DFT results

Compound & Space group & Theory & Shortest Ga nearest-neighbor distance [angstrom] \\
\hline
ordered Ga$_{0.5}$Al$_{0.5}$N & Cm & GGA-PBEsol & 1.930 \\